crystal & space group & case & theory & result \\
\hline
Ti$_{3}$AgS$_{6}$ (0001) & P-31c & terminated by a half-occupied layer of Ag, with 3 S beneath & DFT-r2SCAN & shift of the outer Ag atoms toward the vacuum, relative to the slab midplane -0.27 angstrom \\
Be$_{5}$Co (111) & F-43m & Be-terminated, with Be and Co beneath and, on the other side, terminated by 3 Be, with Co beneath & DFT-r2SCAN & averaged surface energy E$_{surf}$ 2.30 J m⁻²; mean surface stress (f$_{xx}$ + f$_{yy}$)/2 (tension positive) -0.1 N/m \\
SiS2-type beryllium dichloride & - & O$_\text{Cl}$ defect & DD-RSH-CAM & donor level (0/+) above E$_{v}$ 2.48 eV; donor level (0/+) below E$_{c}$ 7.66 eV; acceptor level (-/0) above E$_{v}$ 4.11 eV; acceptor level (-/0) below E$_{c}$ 6.03 eV \\
Cd2Sn2SbP3 & C2 & Al on Sn's site & DFT-HSE06 & acceptor level (-/0) above E$_{v}$ 0.03 eV; acceptor level (-/0) below E$_{c}$ 0.78 eV \\